First-principles data

Li4Hf3S8 (No. 166) / DFT-r2SCAN / conduction-band effective mass parallel to the ab plane 0.56 m_0 / electron effective mass along c 1.7 m_0
Cr5Sb4 (No. 87) / DFT-r2SCAN / DOS at the Fermi level 0.50 per eV per atom